First-principles data

formula; method; remark; E_form [eV/atom]; lab value
rutile-type silica; r2SCAN+D4; doubtful: it includes the strain energy of another functional's geometry; -3.0; formation enthalpy = -874.4 kJ/mol (stishovite, 298 K)